Computed values

Q: What does vdW-DF give for Pt₂AgZn (P4/mmm) (remark: doubtful: it includes the strain energy of another functional's geometry)?
A: The ΔEf is -0.23 eV per atom.

Task: estimate the DFT-PBE result for Ca₂YInTe₅ (P2₁).
Answer: ΔEf -1.15 eV per atom

Q: What does DFT-HSE06 give for Sc₂AsPO₈ (I4̄m2) (ε_[100] = +3%, uniaxial)?
A: The computed Eg^dir is 5.731 eV.

Task: estimate the DFT-r2SCAN result for HfTaSi2 (P4/mmm).
Answer: bulk modulus K 145 GPa